First-principles data

Task: estimate the GGA-PBEsol result for a (001)-oriented surface of AgAu4 in C2/m, monoclinic (12.3 Å film).
Answer: computed band gap 0.00 eV

Task: estimate the HSE06@PBE result for a (111)-oriented surface of caesium hexachlorogermanate in Fm-3m, cubic (17.1 Å film).
Answer: computed band gap 3.49 eV

Task: estimate the HSEsol result for the (101) surface of SrBaH4 in P4/mmm (7.1 Å film).
Answer: computed band gap 2.70 eV

Task: estimate the r²SCAN result for a (010)-oriented surface of lanthanum lutetium oxide in P21/m, monoclinic (5.6 Å film).
Answer: computed band gap 2.77 eV
Experimentally, bulk LaLuO3 (perovskite, Pnma) has an optical gap of 5.6 eV.

Q: What does GGA-PBE give for Al3GaP4 in P63mc?
A: The computed band gap is 1.49 eV.

Q: What does GGA-PBE give for a (010)-oriented surface of Nb2AsP in Pc, monoclinic (14.3 Å film) (remark: doubtful: the gap is so narrow that the bands may be crossed or inverted)?
A: The computed band gap is 0.04 eV.

Task: estimate the HSE06@PBE result for a (100)-oriented surface of ZnCd2Te3 in Imm2, orthorhombic (8.9 Å film).
Answer: computed band gap 2.23 eV

Task: estimate the HSE result for gold trisulfide in Fdd2, orthorhombic (remark: doubtful: the step to a band edge, which was taken from another method's bands, may not hold here).
Answer: computed band gap 0.77 eV